[r²SCAN] Hf2ZrIr6Pt3 (space group C2/m), +1.5% biaxial strain in the (001) plane: N(E) within ~0.4 eV of E_F = 0.499 states/eV per atom, strain energy = 12.84 meV/atom, average in-plane stress (tensile positive) = 8.490 GPa
[AM05] Na4Be4As3P (space group I4mm) (remark: doubtful): effective mass of electrons = 0.38 m_0
[HSE] Cd5S2Te3 (space group I-4m2): calculated E_gap = 1.4 eV
[r²SCAN] PtRbO₆I (space group #149), (112̄0) biaxial strain, ε_∥ = +1.6%, ε_⊥ = 0 (remark: without LO-TO splitting): maximum zone-center phonon frequency (no LO-TO splitting) = 657 1/cm